We ran r2SCAN on Bi at the Σ13 (320)[001] symmetric tilt grain boundary in fcc Cu (most stable site, one solute atom per 0.69 nm²) and found that its shortest Bi-Cu distance from the solute is 2.75 Å, its Bader charge of the Bi solute is 0.18 e and its Voronoi volume of the Bi solute is 15.6 Å³.